Simulation summary

With r²SCAN, we obtain for Cl5FSrZn2 (space group Cm) an avg. NN distance (F) of 1.994 angstrom and an avg. NN distance (Cl) of 2.218 angstrom.

With r²SCAN, we obtain for Rb2KPdCl4F2 (space group C2/m) an avg. NN distance (F) of 1.971 angstrom and an avg. NN distance (Cl) of 2.463 angstrom.